DFT results

[DFT-PBEsol] ordered Hg0.5Zn0.5S in P63mc: V/N = 22 Å3/atom